formula & symmetry & system & functional & remark & result \\
\hline
chalcopyrite CuInS2 & I-42d & [110] axis strained uniaxially by -0.75% & CHGNet 0.3.0 (machine-learned potential) & - & strain energy E_s 0.085 meV/atom; uniaxial normal stress (compression negative) -0.145 GPa \\
Pb7SnS4Se4 & Cmmm & -1% (100) biaxial strain & DFT (PBE) & - & strain energy E_s 1.766 meV/atom; average in-plane stress (tensile positive) -1.014 GPa \\
AlPO4 & I-4 & +2% biaxial strain parallel to (001), zero out-of-plane strain & DFT (r2SCAN) & - & strain energy E_s 1.541 meV/atom; average in-plane stress (tensile positive) 0.779 GPa \\
In3AuSn & Cm & +1.2% (001) biaxial strain & PET-MAD-S 1.6 (machine-learned potential) & - & strain energy E_s 1.243 meV/atom; average in-plane stress (tensile positive) 0.703 GPa \\
4H-Ge & P63/mmc & +1% biaxial strain in the (0001) plane & DFT (PBE) & - & strain energy E_s 1.765 meV/atom; average in-plane stress (tensile positive) 1.269 GPa \\
TiO2-II & Pbcn & -1.5% biaxial strain in the (001) plane, other dimensions held & GFN1-xTB (tight binding) & - & strain energy E_s 4.195 meV/atom; average in-plane stress (tensile positive) -5.075 GPa \\
ScTlSe2 & R-3m & [0001] axis strained uniaxially by -2.4% & DFT (PBEsol) & - & strain energy E_s 3.322 meV/atom; uniaxial normal stress (compression negative) -1.721 GPa \\
C11b Hf2Cu & - & +1.6% (001) biaxial strain & SevenNet-l3i5 (machine-learned potential) & - & strain energy E_s 3.517 meV/atom; average in-plane stress (tensile positive) 1.837 GPa \\
Mn3Co3Pt2 & P4mm & -1% (001) biaxial strain & DFT (r2SCAN) & not the ground state; doubtful & strain energy E_s 0.960 meV/atom \\
InGa2Bi3 & I-4m2 & +1% (001) biaxial strain & PET-OMAD-S (machine-learned potential) & - & strain energy E_s 0.892 meV/atom; average in-plane stress (tensile positive) 0.423 GPa \\
Sc4AlN5 & R-3m & +1% (0001) biaxial strain & DFT (LDA) & - & strain energy E_s 3.375 meV/atom; average in-plane stress (tensile positive) 5.148 GPa \\
MgZnSe2 & P63mc & +1.2% biaxial strain in the (0001) plane & PET-OMat-S+D3(BJ) (machine-learned potential) & - & strain energy E_s 2.159 meV/atom; average in-plane stress (tensile positive) 1.154 GPa \\